Calculated properties

[DFT-r2SCAN] monoclinic HfO2 (P21/c, #14), complex of nitrogen in an interstitial position and sulfur at the oxygen position (remark: S_O–N_i(+1) can rearrange into a lower defect; S_O–N_i can rearrange into a lower defect; a level of S_O–N_i may be missing): metastable (2+/+) level relative to the valence band maximum = 0.93 eV